orthorhombic ZnMgSe2 in Pmn2_1, no. 31
functional: r²SCAN+rVV10
bandgap pressure coefficient α_P: 75.7 meV/GPa
calculated band gap volume deformation potential: -4.41 eV
calculated logarithmic volume derivative of the minimum direct bandgap: -4.41 eV
incompressibility K: 58.3 GPa

CrB6H16 in P-1
functional: r²SCAN+rVV10
bandgap pressure coefficient α_P: -78.3 meV/GPa
calculated band gap volume deformation potential: 0.87 eV
calculated logarithmic volume derivative of the minimum direct bandgap: 0.88 eV
d ln M/d ln V: 0.03
incompressibility K: 11.1 GPa

orthorhombic RbVO5P in P2_12_12_1, no. 19
functional: r²SCAN+U
bandgap pressure coefficient α_P: 7.5 meV/GPa
calculated band gap volume deformation potential: -0.28 eV
calculated logarithmic volume derivative of the minimum direct bandgap: -0.30 eV
d ln M/d ln V: 0.07
incompressibility K: 37.5 GPa

triclinic PdCuCl4 in P-1, no. 2
functional: r²SCAN+rVV10
bandgap pressure coefficient α_P: -58.2 meV/GPa
calculated band gap volume deformation potential: 0.95 eV
calculated logarithmic volume derivative of the minimum direct bandgap: 0.88 eV
d ln M/d ln V: 0.09
incompressibility K: 16.4 GPa

cubic IrPSe in P2_13, no. 198
functional: r²SCAN
bandgap pressure coefficient α_P: -11.9 meV/GPa
calculated band gap volume deformation potential: 2.22 eV
calculated logarithmic volume derivative of the minimum direct bandgap: -2.34 eV
incompressibility K: 187 GPa

half-Heusler BiPtCe
functional: r²SCAN+rVV10
bandgap pressure coefficient α_P: 13.1 meV/GPa
calculated band gap volume deformation potential: -1.19 eV
calculated logarithmic volume derivative of the minimum direct bandgap: -4.52 eV
d ln M/d ln V: 0.40
incompressibility K: 91.0 GPa

double perovskite OsInSr2O6
functional: r²SCAN
bandgap pressure coefficient α_P: 6.7 meV/GPa
calculated band gap volume deformation potential: -1.09 eV
d ln M/d ln V: 0.08
incompressibility K: 163 GPa

monoclinic CuSbF5 in C2/c, no. 15
functional: r²SCAN+rVV10
bandgap pressure coefficient α_P: -9.6 meV/GPa
calculated band gap volume deformation potential: 0.31 eV
calculated logarithmic volume derivative of the minimum direct bandgap: 0.02 eV
d ln M/d ln V: -0.02
incompressibility K: 32.4 GPa